CsSrBr3 in R3c, (11-20) slab, 8.4 Å film by HSEsol -> ionization potential 7.33 eV
Cs2UO4 in I4/mmm, (100) surface, 6.6 Å film by PBEsol+U -> ionization potential 3.31 eV